Simulation summary

compound  symmetry  method  shortest distance between antimony and a neighbouring atom [Å]
Sb2Te3  C2/c  r²SCAN+D3(BJ)  2.895